Calculated properties

r2SCAN run on Zr₂CaSrO₆ in Pmc2₁ (remark: without LO-TO splitting) finished: highest phonon wavenumber at q = 0 (without LO–TO splitting) = 778 1/cm
PBEsol run on ZrNb in Pm-3m (remark: without LO-TO splitting) finished: highest phonon wavenumber at q = 0 (without LO–TO splitting) = 185 1/cm
PBEsol run on BiInS3 in P21/m (remark: without LO-TO splitting) finished: highest phonon wavenumber at q = 0 (without LO–TO splitting) = 296 1/cm
PBEsol run on Ga₃In₂P₃Se₃ in Pmm2 (remark: without LO-TO splitting) finished: highest phonon wavenumber at q = 0 (without LO–TO splitting) = 371 1/cm